Calculated properties

| compound | case | theory | remark | relative energy with respect to the ferroelectric Pca2_1 phase [meV per formula unit] |
|---|---|---|---|---|
| orthorhombic antipolar Hf0.25Zr0.75O2 (space group No. 61, Pbca) containing yttrium on 6.25% of its cation sites and charge-balancing oxygen vacancies on 1.56% of its O sites | stress-free, one quasi-random Zr23Hf7Y2O63 cell | GGA-PBEsol | not checked against measurements | -8.6 |
| Ge/Ce co-doped tetragonal ZrO2 (P42/nmc) with 6.25% Ge and 6.25% Ce on the cation sites | stress-free, one quasi-random Zr28Ge2Ce2O64 cell | LDA | the same calculation in r2SCAN+rVV10 missed its lab check | -75.2 |
| tetragonal Hf0.5Zr0.5O2 (P42/nmc) with cation sites 3.12% occupied by Si and O sites 3.12% vacant, uncompensated | stress-free, one quasi-random Zr16Hf15SiO62 cell | HSE06 on r2SCAN+rVV10 geometries | the same calculation in r2SCAN+rVV10 missed its lab check | 20.6 |
| magnesium and molybdenum co-doped ZrO2, monoclinic P21/c polymorph, 3.12% and 3.12% of cation sites respectively | stress-free, one quasi-random Zr30MgMoO64 cell | HSE06 on r2SCAN+rVV10 geometries | not checked against measurements | -58.6 |
| tetragonal P42/nmc Hf0.5Zr0.5O2 in which N replaces 3.12% and F replaces 3.12% of the anions | stress-free, one quasi-random Hf16Zr16O60N2F2 cell | r2SCAN+rVV10 | this method missed its lab check; the tetragonal cell is distorted, and is tetragonal only on average | 52.8 |
| strontium and molybdenum co-doped ZrO2, monoclinic P21/c polymorph, 3.12% and 3.12% of cation sites respectively | stress-free, one quasi-random Zr30SrMoO64 cell | r2SCAN+rVV10 | not checked against measurements | -24.9 |
| non-polar orthorhombic (Pbcn) HfO2 with Sc on 3.12% of the cation sites and V on 3.12% of the cation sites | stress-free, one quasi-random Hf30ScVO64 cell | HSE06 on r2SCAN+rVV10 geometries | not checked against measurements | -17.0 |
| calcium and tungsten co-doped HfO2, monoclinic P21/c polymorph, 3.12% and 3.12% of cation sites respectively | stress-free, one quasi-random Hf30CaWO64 cell | r2SCAN+rVV10 | not checked against measurements | -38.6 |
| tetragonal (P42/nmc) HfO2 with Y on 3.12% of the cation sites and H on 1.56% of the anion sites | stress-free, one quasi-random Hf31YO63H cell | GGA-PBEsol | the same calculation in r2SCAN+rVV10 missed its lab check | 69.5 |
| Hf0.75Zr0.25O2:Mg (6.25 cat%) in the monoclinic P21/c phase with compensating V_O on 3.12% of sites | stress-free, one quasi-random Hf23Zr7Mg2O62 cell | GGA-PBEsol | not checked against measurements | -58.7 |
| antipolar orthorhombic (Pbca) HfO2 with Si on 6.25% of the cation sites and Ti on 6.25% of the cation sites | stress-free, one quasi-random Hf28Si2Ti2O64 cell | HSE06 on r2SCAN+rVV10 geometries | not checked against measurements; the polar phase is strongly distorted | 45.5 |
| antipolar orthorhombic (Pbca) Hf0.5Zr0.5O2 with Al on 6.25% of the cation sites and P on 6.25% of the cation sites | stress-free, one quasi-random Hf14Zr14Al2P2O64 cell | GGA-PBEsol | not checked against measurements | 30.7 |
| orthorhombic antipolar Hf0.75Zr0.25O2 (space group No. 61, Pbca) containing lanthanum on 6.25% of its cation sites and charge-balancing oxygen vacancies on 1.56% of its O sites | stress-free, one quasi-random Hf23Zr7La2O63 cell | GGA-PBEsol | not checked against measurements | -8.1 |
| tetragonal HfO2 (P42/nmc) with cation sites 6.25% occupied by La and O sites 1.56% vacant for compensation and 3.12% vacant uncompensated | stress-free, one quasi-random Hf30La2O61 cell | r2SCAN+rVV10 | this method missed its lab check; the tetragonal cell is distorted, and is tetragonal only on average | 26.2 |
| non-polar orthorhombic (Pbcn) HfO2 with Ca on 3.12% of the cation sites and Nb on 6.25% of the cation sites | stress-free, one quasi-random Hf29Nb2CaO64 cell | r²SCAN | not checked against measurements | 18.9 |
| monoclinic (P21/c) ZrO2 with La on 12.5% of the cation sites and W on 6.25% of the cation sites | stress-free, one quasi-random Zr26La4W2O64 cell | r²SCAN | not checked against measurements; the monoclinic phase is strongly distorted | -43.7 |